Computed values

[PBEsol+DMFT] rhombohedral GeSb2Te4 (#160), Ru_Ge defect, 1 of 4 replaced: largest lasting moment of a d shell in the paramagnet = 0.000 μB, largest instantaneous moment of a d shell = 1.275 μB
[PBEsol+DMFT] orthorhombic ordered Ta0.25Nb0.75O2 (#71): largest lasting moment of a d shell in the paramagnet = 0.194 μB, largest instantaneous moment of a d shell = 1.439 μB, mass enhancement of the quasiparticles = 1.148
[PBEsol+DMFT] LaRuGe3 (I4mm): largest lasting moment of a d shell in the paramagnet = 0.062 μB, largest instantaneous moment of a d shell = 1.443 μB, mass enhancement of the quasiparticles = 1.059
[PBEsol+DMFT] La2Ni2SbP (P-6m2), Pt substituting for Ni (next to 3 Sb), 1 in 8: largest lasting moment of a d shell in the paramagnet = 0.055 μB, largest instantaneous moment of a d shell = 0.998 μB
[PBEsol+DMFT] orthorhombic Mg2MnSe3 (#44) (remark: not the ground state): largest lasting moment of a d shell in the paramagnet = 4.836 μB, largest instantaneous moment of a d shell = 4.853 μB
[PBEsol+DMFT] cubic Fe2AlGe (#225): largest lasting moment of a d shell in the paramagnet = 0.244 μB, largest instantaneous moment of a d shell = 1.635 μB
[PBEsol+DMFT] CrNiP (Pnma), (001) surface, 6.7 Å film (remark: not the ground state): largest lasting moment of a d shell in the paramagnet = 3.659 μB, largest instantaneous moment of a d shell = 3.859 μB
[PBEsol+DMFT] FeCo2Ga (Fm-3m), Si substituting for Co, 1 in 16: largest lasting moment of a d shell in the paramagnet = 2.575 μB, largest instantaneous moment of a d shell = 2.778 μB
[PBEsol+DMFT] thortveitite-type Sc2Si2O7, Pd_Sc defect, doped with 25% palladium: largest lasting moment of a d shell in the paramagnet = 0.807 μB, largest instantaneous moment of a d shell = 1.198 μB
[PBEsol+DMFT] Fe2Co2Al7 (C2/m), (010) surface, 11.1 Å film: largest lasting moment of a d shell in the paramagnet = 0.636 μB, largest instantaneous moment of a d shell = 1.790 μB, mass enhancement of the quasiparticles = 1.726
[PBEsol+DMFT] trigonal HfVS4 (#164), Sb_Hf defect, 1 of 6 replaced: largest lasting moment of a d shell in the paramagnet = 1.068 μB, largest instantaneous moment of a d shell = 1.982 μB
[PBEsol+DMFT] triclinic NaMoO2 (#2), Ta_Mo defect (site 2 of 2), 1 of 8 replaced: largest lasting moment of a d shell in the paramagnet = 0.452 μB, largest instantaneous moment of a d shell = 1.624 μB
[PBEsol+DMFT] CuCr5Se8 (I-4m2): largest lasting moment of a d shell in the paramagnet = 3.815 μB, largest instantaneous moment of a d shell = 3.988 μB
[PBEsol+DMFT] tetragonal Mn2IrCo2AuAl2 (#115): largest lasting moment of a d shell in the paramagnet = 3.640 μB, largest instantaneous moment of a d shell = 3.781 μB
[PBEsol+DMFT] tetragonal VCuZn6 (#123): largest lasting moment of a d shell in the paramagnet = 1.455 μB, largest instantaneous moment of a d shell = 2.441 μB
[PBEsol+DMFT] orthorhombic K2MnI3Cl3 (#42): largest lasting moment of a d shell in the paramagnet = 3.555 μB, largest instantaneous moment of a d shell = 3.738 μB
[PBEsol+DMFT] D019 MoIr3: largest lasting moment of a d shell in the paramagnet = 0.065 μB, largest instantaneous moment of a d shell = 1.758 μB
[PBEsol+DMFT] BaV2P2 (I4/mmm): largest lasting moment of a d shell in the paramagnet = 0.448 μB, largest instantaneous moment of a d shell = 1.913 μB
[PBEsol+DMFT] (010) orthorhombic RuNi5 surface (#59), 11.2 Å thick layer: largest lasting moment of a d shell in the paramagnet = 0.423 μB, largest instantaneous moment of a d shell = 1.594 μB, mass enhancement of the quasiparticles = 1.927
[PBEsol+DMFT] tetragonal Co4Pt5Cu (#123), Fe_Co defect (site 2 of 2), doped with 12.5% iron: largest lasting moment of a d shell in the paramagnet = 2.785 μB, largest instantaneous moment of a d shell = 2.965 μB
[PBEsol+DMFT] Sc3NiGa3Ge2 (P-62m), (10-10) surface, 5.7 Å film: largest lasting moment of a d shell in the paramagnet = 0.000 μB, largest instantaneous moment of a d shell = 1.007 μB, mass enhancement of the quasiparticles = 1.030
[PBEsol+DMFT] Mn8Co (I4/mmm) (remark: not the ground state): largest lasting moment of a d shell in the paramagnet = 0.630 μB, largest instantaneous moment of a d shell = 2.124 μB, mass enhancement of the quasiparticles = 1.768
[PBEsol+DMFT] tetragonal Fe3PtPdNi3 (#99): largest lasting moment of a d shell in the paramagnet = 2.644 μB, largest instantaneous moment of a d shell = 2.832 μB
[PBEsol+DMFT] orthorhombic Mn4CoPt3 (#47): largest lasting moment of a d shell in the paramagnet = 3.823 μB, largest instantaneous moment of a d shell = 3.940 μB
[PBEsol+DMFT] tetragonal TaMnIrRh (#119), neutral Ir_Ta defect, calculated in a cell of 32 atoms: largest lasting moment of a d shell in the paramagnet = 3.225 μB, largest instantaneous moment of a d shell = 3.469 μB
[PBEsol+DMFT] TiTaO4, (010) film, about 11 Å thick (on the ordered crystal's own axes), with S for the outermost O: largest lasting moment of a d shell in the paramagnet = 0.916 μB, largest instantaneous moment of a d shell = 1.384 μB
[PBEsol+DMFT] tetragonal MoNi2Si2 (#127), As_Si defect, 1 of 12 replaced: largest lasting moment of a d shell in the paramagnet = 0.080 μB, largest instantaneous moment of a d shell = 1.741 μB
[PBEsol+DMFT] tetragonal WCr2PtN (#123), neutral V_Pt defect, calculated in a cell of 40 atoms: largest lasting moment of a d shell in the paramagnet = 2.041 μB, largest instantaneous moment of a d shell = 2.756 μB
[PBEsol+DMFT] trigonal VW3CN3 (#156), neutral v_W defect (site 1 of 3), calculated in a cell of 32 atoms: largest lasting moment of a d shell in the paramagnet = 0.139 μB, largest instantaneous moment of a d shell = 1.708 μB
[PBEsol+DMFT] tetragonal CdAs2 (#98), Nb_Cd defect, 1 of 8 replaced: largest lasting moment of a d shell in the paramagnet = 1.366 μB, largest instantaneous moment of a d shell = 2.034 μB
[PBEsol+DMFT] hexagonal MnCoGe (#194): largest lasting moment of a d shell in the paramagnet = 3.143 μB, largest instantaneous moment of a d shell = 3.383 μB
[PBEsol+DMFT] spinel Sc2MnS4, neutral V_Sc defect, calculated in a cell of 28 atoms (remark: not the ground state): largest lasting moment of a d shell in the paramagnet = 4.668 μB, largest instantaneous moment of a d shell = 4.706 μB